Calculated properties

| Compound | Case | Functional | Remark | Result |
|---|---|---|---|---|
| H₃PO₄-assisted hydrolysis of the B-O bond in BF₂-OSi(OH)₃ (a borosilicate glass cluster model) in aqueous solution | 3 additional explicit water molecules, 1 M etchant, associative mechanism | ωB97M-V/SMD//B3LYP-D4 | this method missed its lab check | electronic energy of the pre-reaction complex with respect to the separated reactants -58.7 kJ mol⁻¹; relative electronic energy of the first intermediate (adduct, separated reactants = 0) -104.6 kJ mol⁻¹; electronic energy of the second transition state (2 hydrogen transfers) with respect to the isolated reactants -78.0 kJ mol⁻¹; electronic energy ΔE of intermediate 2 (adduct) referenced to the free reactants -81.3 kJ mol⁻¹; electronic energy ΔE of the third TS (rupture of the B–O bond) measured from the isolated reactants -59.5 kJ mol⁻¹; electronic energy of the product complex relative to the isolated reactants -100.8 kJ mol⁻¹ |
| Si–C bond cleavage in the SiC or SiCO cluster model Si(OH)₃-CH₂CH₂SiH₃ by OH⁻ in aqueous solution | 3 additional explicit water molecules, 1 M etchant, associative mechanism | ωB97M-V/SMD//B3LYP-D4 | this method missed its lab check | electronic energy of the pre-reaction complex with respect to the separated reactants -77.1 kJ mol⁻¹; electronic energy of the first transition state (Si-O bond formation) relative to the separated reactants -22.8 kJ mol⁻¹; E_elec rel. to isolated reactants (INT, adduct) -49.1 kJ mol⁻¹; electronic energy of the second transition state (Si–C bond breaking with hydrogen transfer) with respect to the isolated reactants 58.7 kJ mol⁻¹; electronic energy of the product complex relative to the isolated reactants -172.2 kJ mol⁻¹ |
| aqueous-phase Si–Si bond scission by water (aided by HF) in the Si(OH)₃-SiH₃ cluster model of Si | 3 additional explicit water molecules, 1 M etchant, associative mechanism | ωB97M-V/SMD//B3LYP-D4 | this method missed its lab check | electronic energy of the pre-reaction complex with respect to the separated reactants -43.8 kJ mol⁻¹; electronic energy of the first transition state (Si-O bond formation) relative to the separated reactants 2.4 kJ mol⁻¹; E_elec rel. to isolated reactants (INT, adduct) -4.3 kJ mol⁻¹; electronic energy of the second transition state relative to the separated reactants (Si-Si breaks and 5 H transfers) 46.3 kJ/mol; electronic energy of the product complex relative to the isolated reactants -145.1 kJ mol⁻¹ |
| Hf–O bond cleavage in Hf(OH)₃-OHf(OH)₃ (a cluster model of HfO₂) by H₂O₂ in aqueous solution with the reagent's O–O bond left intact | 3 added explicit waters, c(etchant) = 1 mol/L, via initial addition of the new group to the metal | ωB97M-V/SMD//B3LYP-D4 | this method missed its lab check; includes the metal's uptake of water; the metal may hold too few waters; forms with a further bridge, which can be much lower, were left out | electronic energy of the pre-reaction complex with respect to the separated reactants -137.2 kJ mol⁻¹; electronic energy of the first transition state (Hf-O bond formation) relative to the separated reactants -118.4 kJ mol⁻¹; electronic energy of intermediate I1 (bond retained, non-aqua ligand newly attached to the metal) measured from the separated-reactant limit -147.0 kJ mol⁻¹; electronic energy ΔE of the second TS (transfer of H) measured from the separated reactants -137.2 kJ mol⁻¹; relative electronic energy of intermediate 2 with the bond uncleaved and a new ligand other than water at the metal center (separated reactants = 0) -169.8 kJ mol⁻¹; electronic energy of the third transition state relative to the separated reactants (Hf-O forms and 2 H transfers) -131.5 kJ/mol |
| the aqueous cleavage of the Si-N bond of Si(NHSiH3)3-NH2 (a cluster model of silicon nitride) by NH2OH (by its O) | 3 further explicit waters, etchant at 1 mol/L, associative path | ωB97M-V/SMD//B3LYP-D4 | this method missed its lab check | electronic energy of the pre-reaction complex with respect to the separated reactants -44.5 kJ mol⁻¹; electronic energy of the first transition state (Si-O bond formation) relative to the separated reactants 6.7 kJ mol⁻¹; E_elec rel. to isolated reactants (INT, adduct) -70.1 kJ mol⁻¹; electronic energy of TS2 (Si-N bond cleavage) relative to the separated reactants -45.7 kJ mol⁻¹; electronic energy of the product complex relative to the isolated reactants -72.3 kJ mol⁻¹ |
| rupture of the Si–O bond of Si(OH)₃-OSiH₃ (a molecular model of SiO₂) on attack by acetic acid in water | 3 additional explicit water molecules, 1 M etchant, associative mechanism | ωB97M-V/SMD//B3LYP-D4 | this method missed its lab check | electronic energy of the pre-reaction complex with respect to the separated reactants -46.8 kJ mol⁻¹; electronic energy of the first transition state (Si-O bond formation) relative to the separated reactants 4.1 kJ mol⁻¹; E_elec rel. to isolated reactants (INT, adduct) -3.3 kJ mol⁻¹; electronic energy of the second transition state (Si–O bond breaking with hydrogen transfer) with respect to the isolated reactants 17.7 kJ mol⁻¹; electronic energy of the product complex relative to the isolated reactants -11.2 kJ mol⁻¹ |
| aqueous cleavage of the Ge-O bond of GeF3-OSiH3 (a cluster model of SiGe's oxide) by H2O2 (keeping its O-O bond) | 3 additional explicit water molecules, 1 M etchant, associative mechanism | ωB97M-V/SMD//B3LYP-D4 | this method missed its lab check | electronic energy of the pre-reaction complex with respect to the separated reactants -22.8 kJ mol⁻¹; relative electronic energy of the first intermediate (adduct, separated reactants = 0) -77.9 kJ mol⁻¹; electronic energy of the second transition state (formation of the Ge–O bond) with respect to the isolated reactants -60.5 kJ mol⁻¹; electronic energy ΔE of intermediate 2 (adduct) referenced to the free reactants -85.1 kJ mol⁻¹; electronic energy of the hydrogen-transfer transition state (TS3) referenced to the infinitely separated reactants -81.2 kJ mol⁻¹; electronic energy of INT3 (adduct) relative to the separated reactants -93.1 kJ mol⁻¹ |
| reaction of Si(NH₂)₂F-NH₂ (SiN cluster model) with liquid water to break the Si-N bond | associative pathway in pure water, 3 extra explicit H2O | ωB97M-V/SMD//B3LYP-D4 | this method missed its lab check | electronic energy of the pre-reaction complex with respect to the separated reactants -35.9 kJ mol⁻¹; electronic energy of the first transition state (Si-O bond formation) relative to the separated reactants -18.4 kJ mol⁻¹; relative electronic energy of the first intermediate (adduct, separated reactants = 0) -22.1 kJ mol⁻¹; electronic energy of the second transition state (3 hydrogen transfers) with respect to the isolated reactants 10.5 kJ mol⁻¹; electronic energy ΔE of intermediate 2 (adduct) referenced to the free reactants -90.8 kJ mol⁻¹; electronic energy ΔE of the third TS (rupture of the Si–N bond) measured from the isolated reactants -63.9 kJ mol⁻¹ |